First-principles data

[PBE] MgDy4Ni (F-43m) (remark: 4f levels left out): computed gap between filled and empty bands at the mesh's k-points, which can be wider than the band gap (0 if under 0.1 eV) = 0.00 eV
[r2SCAN] CsMnF4 (P4/n): computed gap between filled and empty bands at the mesh's k-points, which can be wider than the band gap (0 if under 0.1 eV) = 1.44 eV
[PBE+U] MgCu2CrF7 (Imma): computed gap between filled and empty bands at the mesh's k-points, which can be wider than the band gap (0 if under 0.1 eV) = 0.51 eV
[PBE] BaNiBi (Pnma): computed gap between filled and empty bands at the mesh's k-points, which can be wider than the band gap (0 if under 0.1 eV) = 0.00 eV
[PBE+U] Lu3CrO6 (Cmc2_1): computed gap between filled and empty bands at the mesh's k-points, which can be wider than the band gap (0 if under 0.1 eV) = 1.89 eV
[r2SCAN] Zn2CrP2O9 (C2): computed gap between filled and empty bands at the mesh's k-points, which can be wider than the band gap (0 if under 0.1 eV) = 0.68 eV
[PBE+U] GdYNi2P8 (I4/mmm): computed gap between filled and empty bands at the mesh's k-points, which can be wider than the band gap (0 if under 0.1 eV) = 0.00 eV
[PBE+U] Eu3Ni7B2 (P-6m2): computed gap between filled and empty bands at the mesh's k-points, which can be wider than the band gap (0 if under 0.1 eV) = 0.00 eV
[r2SCAN] CsYV2O7 (Pmc2_1): computed gap between filled and empty bands at the mesh's k-points, which can be wider than the band gap (0 if under 0.1 eV) = 2.04 eV
[r2SCAN] Zn2MnFeF10 (P21/c): computed gap between filled and empty bands at the mesh's k-points, which can be wider than the band gap (0 if under 0.1 eV) = 1.63 eV
[PBE+U] Gd8O8S3Te (P4/mmm): computed gap between filled and empty bands at the mesh's k-points, which can be wider than the band gap (0 if under 0.1 eV) = 1.35 eV
[r2SCAN] AuNiVF6 (P4_2nm): computed gap between filled and empty bands at the mesh's k-points, which can be wider than the band gap (0 if under 0.1 eV) = 0.94 eV
[PBE+U] Li10CoSn3O12 (C2): computed gap between filled and empty bands at the mesh's k-points, which can be wider than the band gap (0 if under 0.1 eV) = 2.11 eV
[r2SCAN] ScIn2Mn3O9 (P-3c1): computed gap between filled and empty bands at the mesh's k-points, which can be wider than the band gap (0 if under 0.1 eV) = 0.80 eV
[PBE] PrMnB3C (Pbam) (remark: 4f levels left out): computed gap between filled and empty bands at the mesh's k-points, which can be wider than the band gap (0 if under 0.1 eV) = 0.00 eV
[r2SCAN] Ca2VSeO6 (I4/m): computed gap between filled and empty bands at the mesh's k-points, which can be wider than the band gap (0 if under 0.1 eV) = 0.40 eV
[r2SCAN] Au2Mn2OF6 (Fd-3m): computed gap between filled and empty bands at the mesh's k-points, which can be wider than the band gap (0 if under 0.1 eV) = 0.00 eV
[PBE+U] RbCoZn3F9 (P1): computed gap between filled and empty bands at the mesh's k-points, which can be wider than the band gap (0 if under 0.1 eV) = 2.70 eV
[PBE] PrCoCdIn3 (Cmcm) (remark: 4f levels left out): computed gap between filled and empty bands at the mesh's k-points, which can be wider than the band gap (0 if under 0.1 eV) = 0.00 eV
[PBE+U] LiGdGeO4 (Pnma): computed gap between filled and empty bands at the mesh's k-points, which can be wider than the band gap (0 if under 0.1 eV) = 3.65 eV
[r2SCAN] Li2MnF5 (C2/c): computed gap between filled and empty bands at the mesh's k-points, which can be wider than the band gap (0 if under 0.1 eV) = 1.55 eV